First-principles data

hexagonal Mo3PtS8 (#187); LDA (VWN); density of states within about 0.4 eV of the Fermi level 0.253 states/eV per atom
orthorhombic Au4In7Bi (#38); r2SCAN; density of states within about 0.4 eV of the Fermi level 0.319 states/eV per atom
MnCo2NiAl4 (Cmmm), Cmmm order with 43% unlike pairs; PBEsol; density of states within about 0.4 eV of the Fermi level 0.539 states/eV per atom; spin polarisation near the Fermi level -24.83 %; largest spin moment on one atom 1.295 μB; energy relative to the Pmmm order 5.729 meV/atom
monoclinic TiPt3SSe7 (#6), pressurized to 1 GPa; PBE+D3(BJ); density of states within about 0.4 eV of the Fermi level 0.263 states/eV per atom
trigonal InSb4AlN6 (#156); PBEsol; density of states within about 0.4 eV of the Fermi level 0.341 states/eV per atom
tetragonal V2Al (#136); PBEsol; density of states within about 0.4 eV of the Fermi level 1.010 states/eV per atom
monoclinic TaPtSe4 (#15), +1.5% axial strain in the [010] direction; rev-vdW-DF2; density of states within about 0.4 eV of the Fermi level 0.501 states/eV per atom
orthorhombic Ta3VS10 (#25), pressurized to 4 GPa; PBE+SOC; density of states within about 0.4 eV of the Fermi level 0.445 states/eV per atom
orthorhombic Fe3Co4PtPd4 (#25); r2SCAN; density of states within about 0.4 eV of the Fermi level 0.603 states/eV per atom; spin polarisation near the Fermi level -50.78 %; largest spin moment on one atom 3.262 μB
WMoTe4 (Pm), +3% shear strain between [010] and [001]; LDA; density of states within about 0.4 eV of the Fermi level 0.337 states/eV per atom
B2 NiZn; PBE (remark: doubtful: the average over energy may be far from the value at the Fermi level itself, and can even change the other way); density of states within about 0.4 eV of the Fermi level 0.499 states/eV per atom
hexagonal Zr3Al3C5 (#194); LAK; density of states within about 0.4 eV of the Fermi level 0.083 states/eV per atom
hexagonal BaZrNi10 (#191), +1% isotropic strain within the (0001) plane; PBE; density of states within about 0.4 eV of the Fermi level 1.195 states/eV per atom; spin polarisation near the Fermi level -36.29 %; largest spin moment on one atom 0.417 μB; energy relative to the unstrained cell 1.806 meV/atom; mean in-plane stress, positive in tension 2.272 GPa
orthorhombic IrNiCuAl3 (#63); r2SCAN; density of states within about 0.4 eV of the Fermi level 0.381 states/eV per atom
trigonal CuAl5 (#164), -4.5% axial strain in the [0001] direction; optB86b-vdW (remark: doubtful); density of states within about 0.4 eV of the Fermi level 0.340 states/eV per atom; energy relative to the unstrained cell 5.113 meV/atom
cubic Mn3AlC (#221), FM spin arrangement; PBE; density of states within about 0.4 eV of the Fermi level 0.858 states/eV per atom; spin polarisation near the Fermi level -31.23 %; largest spin moment on one atom 1.346 μB [measured: Mn3AlC (perovskite type, Pm-3m): ordered moment = 1.25 μB (for Mn)]
hexagonal WMo2N3 (#194); r2SCAN; density of states within about 0.4 eV of the Fermi level 0.433 states/eV per atom
cubic Sn3As4 (#227); PBE (remark: doubtful); density of states within about 0.4 eV of the Fermi level 0.520 states/eV per atom
monoclinic VSnS4 (#10); PBE (remark: not the ground state); density of states within about 0.4 eV of the Fermi level 0.508 states/eV per atom; largest spin moment on one atom 1.175 μB
trigonal Hf5NbN6 (#164); PBE+SOC; density of states within about 0.4 eV of the Fermi level 0.322 states/eV per atom
orthorhombic GeWO5 (#38); SCAN (remark: doubtful); density of states within about 0.4 eV of the Fermi level 0.099 states/eV per atom
hexagonal Hf3Ti2Ga3 (#193), -0.8% isotropic strain within the (0001) plane; PBEsol; density of states within about 0.4 eV of the Fermi level 0.835 states/eV per atom; spin polarisation near the Fermi level -4.35 %; largest spin moment on one atom 0.230 μB; energy relative to the unstrained cell 2.157 meV/atom; mean in-plane stress, positive in tension -2.669 GPa
orthorhombic NbWMo2Se8 (#44); PBE+D3(BJ); density of states within about 0.4 eV of the Fermi level 0.262 states/eV per atom
trigonal Ga6NP3Sb2 (#156), same cell size and shape as Al6NP3Sb2; PBE (remark: doubtful); density of states within about 0.4 eV of the Fermi level 0.086 states/eV per atom
trigonal Pt3Ni5Si4 (#156); PBEsol; density of states within about 0.4 eV of the Fermi level 0.421 states/eV per atom
orthorhombic TaWMo2S8 (#44); r2SCAN+D3(BJ); density of states within about 0.4 eV of the Fermi level 0.198 states/eV per atom
orthorhombic Re2S3Te (#44), same cell size and shape as W2S3Te; r2SCAN+rVV10; density of states within about 0.4 eV of the Fermi level 0.558 states/eV per atom
trigonal SnPd4Te5Se5 (#156); r2SCAN+rVV10; density of states within about 0.4 eV of the Fermi level 0.448 states/eV per atom
rhombohedral FeRuCo6Si8 (#146); PBEsol (remark: doubtful); density of states within about 0.4 eV of the Fermi level 0.535 states/eV per atom; spin polarisation near the Fermi level -23.57 %
CrTiCN (Cm); LDA; density of states within about 0.4 eV of the Fermi level 0.517 states/eV per atom; largest spin moment on one atom 1.259 μB
orthorhombic ThCoGa4 (#63); r2SCAN+SOC; density of states within about 0.4 eV of the Fermi level 0.382 states/eV per atom
monoclinic ZrTi3Si8 (#8); RPBE; density of states within about 0.4 eV of the Fermi level 0.275 states/eV per atom